Calculations on TiNiCu (Pnma) with r²SCAN yield a states at the Fermi level of 0.40 per eV per atom.

Calculations on Pd3PtGe4 (Pm) with r²SCAN yield a states at the Fermi level of 0.26 per eV per atom.

Calculations on Cr2ZrSe4 (C2/m) with r²SCAN yield a states at the Fermi level of 0.35 per eV per atom.

With r²SCAN, we obtain for Nb5Ru10AlB4 (P4/m) a states at the Fermi level of 0.29 per eV per atom.

With r²SCAN, we obtain for LiYCuIn (F-43m) a states at the Fermi level of 0.16 per eV per atom.

Calculations on Y2IrIn (P4/mmm) with r²SCAN yield a states at the Fermi level of 0.48 per eV per atom.

With r²SCAN, we obtain for La2AgAl3Ge4 (P-4m2) a states at the Fermi level of 0.31 per eV per atom.

With r²SCAN, we obtain for BiCoS2 (R-3m) a states at the Fermi level of 0.14 per eV per atom.